bare non-crystalline InGaZnO4, surface Ga atom (bonded to 3 O, and to N of the adsorbate; 1.9 Å below the adsorbate-free surface's top heavy atom) beside reacted Ti(NMe2)4 (split into C6H18N3Ti (on O and Zn) and C2H6N (on Ga)), coverage 0.86 × 10¹⁴ cm⁻² / HSE06 ΔSCF on r²SCAN+rVV10 geometries (remark: its lab check passed, but had no case like this; one small patch, and a learned potential made the glass; other products may be lower) / EB(Ga 2p3/2) − EB(substrate Ga 2p3/2) -0.29 eV
α-cristobalite SiO2(101) with 4.9 single silanols per nm², O atom (in C4H11O3Si; bonded to H and Si; accepting an H bond from O) of the adsorbed product of the step O-Si(OEt)3* + H2O → O-Si(OH)(OEt)2* + EtOH (earlier: Si(OEt)4 binds at O-H and loses OEt as EtOH), coverage 0.61 per nm² / r²SCAN ΔSCF on r²SCAN+rVV10 geometries (remark: not checked against measurements; the product may have lower forms) / XPS chemical shift of O 1s vs. O bonded to 2 H in H2O(g) -1.05 eV / initial-state O 1s chemical shift referenced to O bonded to 2 H atoms in the free H2O molecule 0.99 eV / screening term in ΔEB(O 1s) relative to O bound to 2 H in H2O(g) -2.04 eV
surface reaction CCN_ads → C2_ads + N_ads on single-crystal Ru(10-15) / rev-vdW-DF2 / r(C···N) of the scissile bond in the transition structure 1.90 Å / ν‡ (magnitude of the imaginary frequency, fixed slab) 531 1/cm / total net Bader charge of the adsorbed species in the TS geometry -1.41 e / zero-point vibrational energy correction to the forward reaction barrier -0.05 eV
unsupported 8-cation-layer (110) slab cleaved from ferroelectric o-HfO2 (Pca21), polar direction c, surface excess of 3 O per 36 Å² on each side, as peroxo species / r²SCAN+rVV10 (remark: not checked against measurements; rough) / triplet energy relative to the singlet 3.4 eV